| compound | space group | case | functional | remark | result |
|---|---|---|---|---|---|
| Ge1 Se1 Sn3 Te3 | R3m, no. 160 | biaxially strained by -3% in the (0001) plane | DFT (PBE) | doubtful: so small a gap may close between the k-points | calculated VBM–CBM gap 0.0 eV |
| Cu4AlVO6 | F222 | - | DFT-LDA | doubtful: it includes the strain energy of another functional's geometry | formation energy -1.6 eV per atom |